Simulation summary

Compound, Symmetry, System, Functional, Remark, "Distance from the Cd atom to its nearest neighbour, N (charge +1) [Å]", Displacement of the Cd atom from the lattice site (charge +1) [Å], "Distance from the Cd atom to its nearest neighbour, N (charge 0) [Å]", Displacement of the Cd atom from the lattice site (charge 0) [Å], "Distance from the Cd atom to its nearest neighbour, N (charge -1) [Å]", Displacement of the Cd atom from the lattice site (charge -1) [Å]
2H-AlN, -, substitutional cadmium impurity at the aluminum site, DD-RSH-CAM, -, 2.09, 0.10, 2.12, 0.08, 2.15, 0.02
InAl₇N₈, "Cm, monoclinic", "substitutional cadmium impurity at the aluminum site, chemically ordered alloy, 2a site, 4 N neighbors, mean bond length 1.91 Å", DD-RSH-CAM, -, 2.10, 0.13, 2.15, 0.09, 2.18, 0.03
h-BN, P63/mmc, Cd on B's site, DD-RSH-CAM, this charge state isn't settled, 2.15, 1.31, 2.08, 1.21, 2.05, 1.16